Calculated properties

With r²SCAN+U, we obtain for LiNiO2 (C2/m, monoclinic) (temperature: 300) (remark: without scattering by spins) a largest principal value of the r2SCAN+U BTE lattice thermal conductivity tensor at 300 K of 28.07 W/mK, an orientation-averaged κ_ph at 300 K with all elements monoisotopic (Boltzmann transport, r2SCAN with a Hubbard U correction) of 16.08 W/mK, an a-axis lattice thermal conductivity κ_lat at 300 K (r2SCAN+U, phonon BTE) of 13.11 W/mK, a r2SCAN+U phonon thermal conductivity in the b direction at 300 K from the Boltzmann transport equation of 28.07 W/mK and a κ_L along c at 300 K (r2SCAN+U, phonon BTE) of 6.42 W/mK.